DFT results

Nb_4 on β-Mo2N-structured tetragonal W2N(001), bare surface, lowest-energy non-flat-lying structure / DFT-PBEsol (remark: the surface is metastable, as it has a lower form) / shortest Nb-Nb bond length in the cluster: 2.24 Å / shortest distance to a surface N atom: 2.12 Å / Σq_Bader over the cluster atoms: 1.25 e / cluster net spin magnetic moment from Hirshfeld analysis: 0.0 μB / cluster–support adhesion energy, E_adh (gas-phase cluster fixed in the adsorbed geometry as reference, positive for binding): 12.03 eV